* Sn₄S₅ in I4/m: MACE-MPA-0 (machine-learned potential) volume 25 Å³/atom
* Zn5S4Se in I-4: HLE17 computed band gap 3.1 eV
* Zn₈Al in I4/mmm: r2SCAN meta-GGA computed band gap 0.0 eV
* Pb₄Se₂STe in Cmmm: r2SCAN meta-GGA formation energy -0.6 eV/atom
* TaPd₅ in Cmmm, (010) plane strained biaxially by +2.4%, remaining dimensions unchanged: HSE06 hybrid DFT density of states within about 0.2 eV of the Fermi level 0.365 states/eV per atom, energy relative to the unstrained cell 21.61 meV/atom, mean in-plane stress, positive in tension 8.896 GPa
* TiSiO₄ in C222₁: DFT (PBEsol) elastic Debye temperature 455.6 K
* Ga₄P₂BiSb in P-4m2: DFT (PBEsol) lowest optical phonon at the zone centre (negative if imaginary) 36.57 cm⁻¹
* ZnHgWO₄ in Cc: r2SCAN+rVV10 volume 15 Å³/atom